First-principles data

HSE06 predicts that Ag8V7MoF48 (C2/m, No. 12) has a computed direct gap Eg^dir of 0.16 eV.
r²SCAN predicts that the (112) surface of Ni4H3 (I4/mmm) has an adsorption energy of the undissociated CO2 molecule with the r²SCAN meta-GGA of -0.17 eV.
r2SCAN+rVV10 predicts that Ba3Pt2 (R-3, No. 148) has a net magnetization of 0.00 μB/atom.
r²SCAN predicts that Cs2KHgInTeS3 (P21/c) has a shear elastic modulus of 6 GPa and a Young's modulus of 16 GPa.
r2SCAN+U+rVV10 predicts that the (001) surface of Mo9O23F8 (Cm, No. 8) has a surface formation energy of 0.21 J/m2.
r2SCAN+rVV10 gives the (010) surface of YClF2 (Cmcm, No. 63) an ionization potential (semilocal DFT) of 8.62 eV and a semi-local DFT electron affinity (EA) of 2.92 eV.
r²SCAN predicts that Cs2TeO3 (P321, No. 150) has a ΔHf of -1.61 eV/atom.
r²SCAN gives Hf4Zr2TiN8 (I4/mmm, No. 139) a bulk modulus B of 256 GPa.
r²SCAN gives Tl2Ga4O9 (P3c1, No. 158) a net magnetization of 0.00 μB/atom.
r²SCAN gives Sc2Zr2GeS8 (C2/m, No. 12) a volume per atom of 23.0 Å^3/atom.
band alignment (HSE06, as a correction to r2SCAN+rVV10) gives the (100) surface of CuNbMo2S6 (Pnma, No. 62) (against: TiO2) a HSE06 conduction band offset at the most stable surface relative to rutile TiO2 of 1.37 eV, a HSE06 hole injection barrier from rutile TiO2 of -3.77 eV and a min(CBO, VBO) with respect to rutile TiO2 (HSE06) of -3.77 eV.
r2SCAN+rVV10 predicts that HgCdBe3Se5 (P21) has a volume per atom of 21.0 Å^3/atom.